Computed values

Formula & Space group & System & Theory & Remark & Result \\
\hline
Cu3Al & Pmmn & free-standing 0.49 nm diameter [001] nanowire, with the a axis shorter than b, 7 atoms per repeat, as Al2Cu5, 300 K, current along the wire & RPBE on rescaled r²SCAN geometries & not checked against measurements; partly reconstructed from the ideal cut; run without spin, though it may be magnetic & ballistic conductance G$_b$ 2.89 G₀; ballistic conductance per unit area 1.13 ×10¹⁵ S/m²; specific ballistic conductance (G/A) divided by its bulk value 1.21; fraction of bulk conductivity at the same constant scattering time 0.663 \\
(CH3)2NNH2 adsorbed on the (111) face of iridium with an existing adlayer of 3.1 acac/nm² & - & 1.61 nm² cell, acac: acetylacetonate & r²SCAN+rVV10//rev-vdW-DF2 & the same calculation in rev-vdW-DF2 missed its lab check on clean surfaces; the layer has a lower arrangement that the search missed; the search may have missed a lower arrangement of the layer & adsorption energy E$_{ads}$ (negative = bound) -0.52 eV \\
interstitial hydrogen near the SiO$_2$/Si(001) heterointerface & - & 2.7 Å inside a-SiO$_2$ from interface 1, coordinated by 1 O (q = +1) or 1 Si (q = -1) & TASK & one site in one model; its depth differs with its charge; the same calculation in HSE06 missed its lab check & E(+1/-1) − E$_V$, with E$_V$ of Si 0.61 eV \\
H-passivated Si$_{0.5}$Ge$_{0.5}$(100)-2×1 (one H on every dimer atom) after an uptake of 2.4 HF/nm² & - & recoil ejection of SiH2 from the surface, T = 0 K, supercell area 1.22 nm², outward normal recoil of the whole SiH$_2$ species, with its Si atom 2.95 Å deeper than the topmost atom and 2 Si–Ge bonds to the surface & PBEsol on r²SCAN geometries & not checked against measurements & unrelaxed removal energy of neutral SiH$_2$ (all atoms fixed) 4.70 eV \\
amorphous In-Zn oxide (In:Zn = 2:1) & - & O atom (bonded to 4 Zn; 3.08 Å from the defect) at interstitial H (charge -1; as a hydroxyl; nearest metals Zn at 2.4 Å, Zn at 2.7 Å, Zn at 2.7 Å, In at 2.8 Å and In at 2.9 Å) & r2SCAN meta-GGA & not checked against measurements; a learned potential made the glass; it may ionize in a larger cell; metals trap two of the electrons, and in HSE06 such forms are almost never as stable as charge +1; includes a lasting rearrangement of the glass; without the cell's charged background, about 0.2 eV higher per unit of positive charge; with the core hole its sign may differ & initial-state ΔBE(O 1s) vs. the O mean in the defect-free film 0.04 eV; initial-state O 1s core-level shift (CLS) from the same atom's binding energy in the pristine structure 0.08 eV \\
tetragonal SrTiO$_3$ & I4/mcm & Ti-site W (W$_\text{Ti}$), charge +1, spin 1/2, about C1 symmetry, nucleus: O with 1 Ti at 1.95 Å, 1 W at 1.97 Å and 2 Sr at 2.74 to 2.76 Å, 1.97 Å from the atom with the most spin & r²SCAN on HSE06 geometries & some of the distortion may be the host's own & ¹⁷O quadrupolar coupling constant C$_Q$ -1.41 MHz; Voronoi spin population of the atom 0.017 electrons \\
Pd$_2$Al$_3$ & P-3m1 & freestanding (11-20) thin film (t = 0.21 nm), 1 monolayer, 300 K, transport along [0001] & PBEsol on rescaled r²SCAN geometries & not checked against measurements & ballistic electrical conductance per unit transverse length 3.58 G₀/nm; ballistic conductance per unit area 1.32 ×10¹⁵ S/m²; specific ballistic conductance (G/A) divided by its bulk value 2.86; fraction of bulk conductivity at the same constant scattering time 2.75 \\
β-Ga$_2$O$_3$ & - & complex of Li in an interstitial position and Ga-site Ca (Li$_\text{i}$–Ca$_\text{Ga}$), charge +1, spin 1/2, on the Ga site with 6 O at a mean 2.00 Å, about C1 symmetry, nucleus: O with 3 Ga at 1.86 to 1.95 Å, 2.77 Å from the atom with the most spin & HSE06 hybrid DFT & - & local p-channel spin population (PAW-sphere projection) 0.034 electrons \\
N substituting for O near the SiO$_2$/Al$_{0.25}$Ga$_{0.75}$N interfaces on both polar faces & - & 1.2 Å deep in a-SiO$_2$ on N-face Al$_{0.25}$Ga$_{0.75}$N (000-1), interface 2, 2 Si neighbours & r2SCAN meta-GGA & one site in one model; shallow levels aren't counted; includes a wider rearrangement of the stack & stable charge state at the VBM of Al$_{0.25}$Ga$_{0.75}$N 2 e; q (E$_F$ at Al$_{0.25}$Ga$_{0.75}$N CBM) -1 e \\
isolated slab with 5 metal-atom layers built from bulk ferroelectric Pca21 ZrO$_2$ in the (111) orientation & - & polar axis along c, 2 O replaced by NH on each surface per 46 Å² cell & r²SCAN+rVV10 & not checked against measurements & polar displacement of cations relative to anions at the film center, toward the positive surface 0.077 Å \\
pristine Mo(110) slab & - & band of the C-C stretch of CH bonded to two C, Mo and Pt (mixed with the bend of CH bonded to two C and three Mo; skeletal bend at CH bonded to two C and three Mo; the lower in wavenumber of 2 such; one mode per cell) at the reacting site after the step Pt(MeCp)Me3 → Pt(MeCp)Me2* + Me*, 1.1 nm² per periodic cell & r²SCAN+rVV10 & such values missed their lab check in r2SCAN+rVV10; other bonds also changed, which the equation doesn't show; the product may have lower forms & ω$_{harm}$ 776 cm^-1 \\
2-atom tantalum cluster on oxygen-covered W(110) (1/2 monolayer, three-fold hollows, 2×1) & - & most stable structure found, including reactions with the surface & r²SCAN+rVV10 & this method missed its lab check; it reacts with the surface, and a lower structure may well be missing & binding energy per atom relative to isolated adatoms (positive = bound) 1.00 eV; formation energy per atom relative to the bulk metal 0.24 eV; E$_b$/n relative to isolated gas-phase atoms (positive = bound) 8.07 eV \\
wurtzite AlN & P63mc & Li on Al's site next to Sc on Al's site, charge 0, spin 1, about Cs symmetry, nucleus: Sc with 5 N at 2.02 to 2.88 Å, part of the defect, 4.42 Å from the atom with the most spin & DD-PBE0 on HSE06 geometries & transition-metal guests' couplings missed their lab check & Fermi contact hyperfine coupling of ⁴⁵Sc 1.52 MHz; ⁴⁵Sc dipolar hyperfine coupling constant T (A$_∥$ = a$_{iso}$ + 2T) 1.91 MHz \\
SnS-type monolayer SnGeTe$_2$ with Ge and Te in the upper half and Sn and Te in the lower half & - & structural relaxation initialized in a polar state & r2SCAN meta-GGA & not checked against measurements; another form is lower than the polar one & metal-ion effective charge averaged over its polar off-centering 5.7 e \\
orthorhombic (Pca2_1) HfO$_2$(111) ferroelectric capacitor with Ru(0001) electrodes at zero bias & - & hcp ruthenium constrained to the film's in-plane cell, film 8 cationic layers thick, one domain, sharp interfaces, polarization defined against the cubic fluorite parent & RPBE on r²SCAN+rVV10 geometries & the same calculation in r2SCAN+rVV10 missed its lab check; includes any change in the interface's bonding & change in electron barrier height on polarisation reversal (pointing away from the electrode minus towards it) -0.22 eV \\
the reactant complex of the gas-phase protolysis ZrCl2F2 + HF → ZrClF3 + HCl & - & singlet & r²SCAN-D4//ωB97X-D3(BJ) & not checked against measurements & relative enthalpy at 298 K (vs. separated reactants) -36.3 kJ mol⁻¹ \\